Computed values

Compound; Symmetry; System; Theory; Remark; Average in-plane stress (tensile positive) [GPa]
TaTe4; P4/mcc; -2.4% biaxial strain in the (001) plane; DFT-PBEsol; -; -2.738
Si2GeO6; C222; +2.25% biaxial strain in the (001) plane, other dimensions held; DFT-PBEsol; -; 5.321
AuCuSn8; C222; +1% biaxial strain in the (001) plane; DFT-PBE; doubtful; 0.952
ScInN₂; R3̄m; under biaxial strain of -2% in the (0001) plane; DFT-PBE; -; -8.936